{"compound": "monoclinic InAl5N6", "space_group": "No. 8", "system": "+2.4% biaxial strain in the (100) plane, other dimensions held", "method": "vdW-DF-cx", "remark": "doubtful", "orientationally averaged effective hole mass (harmonic average) [m0]": 0.927}